Computed values

TiCl2 adsorbed on N/Ti-terminated TiN(100) / r²SCAN+rVV10//rev-vdW-DF2 (remark: the same calculation in rev-vdW-DF2 missed its lab check) / formation energy (against Ti(s), HCl(g) and H2(g)): -4.15 eV
Al-O bond breaking by H2O2(aq), without O-O scission, in Al2O3 modeled as an Al(OH)F(H2O)-OAl(OH)2(H2O) cluster, 1 M etchant, 3 more waters treated explicitly, bond from the metal to the incoming group forms first / r²SCAN-D4/SMD//B3LYP-D4 (remark: this method missed its lab check; the change with temperature is unreliable; the metal has fewer neighbors than in many solids, so may react far more easily than its film; the metal may hold too few waters; ωB97M-V's barriers on metals are below measured ones; forms with a further bridge, which can be much lower, were left out) / log10 of the Eyring rate per bond in s⁻¹ (80 °C, 1 mol/L of etchant): 6.8